Simulation summary

## Si vacancy with added H near the interface of SiO2 on Si(001) (model 3), 3.4 Å into the Si from interface 1
r2SCAN results
remark: one site in one model; the same calculation in HSE06 missed its lab check
transition level above valence band of Si (+1/0): 0.06 eV

## O vacancy near the interface of Hf0.5Zr0.5O2 on SiO2 on Si(001), 2.3 Å into the amorphous SiO2 from interface 3, the second interface of SiO2 with Hf0.5Zr0.5O2, at a site bonded to 2 Si
TASK results
remark: one site in one model; one charge is only metastable; not converged with the cell's size; the same calculation in HSE06 missed its lab check
transition level above valence band of Si (+1/0): -1.49 eV

## O vacancy close to the Si(001)/HfO2 interface, 2.6 Å into the amorphous HfO2 from interface 2, the lower (001) face of Si against HfO2, at a site bonded to 3 Hf
r2SCAN results
remark: one site in one model; one charge is only metastable; the glass itself may hold the carrier; the same calculation in HSE06 missed its lab check
transition level above valence band of Si (+1/0): 1.33 eV

## an O vacancy near the interface of Al2O3 on Si(001), 4.3 Å into the amorphous Al2O3 from interface 1, the upper (001) face of Si against Al2O3, at a site bonded to 3 Al
r2SCAN results
remark: one site in one model; one charge is only metastable; includes a wider rearrangement of the stack; not converged with the cell's size; an unsure charge correction; a lower structure may be missing; the same calculation in HSE06 missed its lab check
transition level above valence band of Si (+2/+1): 1.68 eV

## interstitial H near the interface of HfO2/SiO2 on Si(110), 2.3 Å into the amorphous HfO2 from interface 3, the second interface of SiO2 with HfO2, bonded to 1 O at charge +1, bonded to 3 Hf at charge -1
TASK results
remark: one site in one model; its depth differs with its charge; the same calculation in HSE06 missed its lab check
transition level above valence band of Si (+1/-1): 1.00 eV

## a Si vacancy near the interface of Si4O5N2 on Si(001), 8.9 Å into the Si from interface 2, at a site bonded to 4 Si
HSE06 results
remark: one site in one model; a nearby site is lower; a lower state of another sort isn't counted; the defect moves or rebonds away from this site; this method missed its lab check
transition level above valence band of Si (-1/-2): 0.97 eV
transition level below conduction band of Si (-1/-2): 0.15 eV
transition level above valence band of amorphous Si4O5N2 (-1/-2): 3.16 eV
transition level below conduction band of amorphous Si4O5N2 (-1/-2): 2.85 eV

## N vacancy close to the Si(001)/Si2N2O interface, 0.7 Å into the amorphous Si2N2O from interface 2, at a site bonded to 3 Si
TASK results
remark: one site in one model; a metastable level in HSE06; the defect moves or rebonds away from this site; the same calculation in HSE06 missed its lab check
transition level above valence band of Si (0/-1): 0.85 eV

## an N dangling bond (backed by two Si) near the interface of Si3N4 on Si(001), 4.1 Å into the amorphous Si3N4 from interface 2
HSE06 results
remark: one site in one model; one charge is only metastable; the glass itself may hold the carrier; this method missed its lab check
transition level above valence band of Si (+1/0): -0.65 eV
transition level above valence band of Si (0/-1): -0.28 eV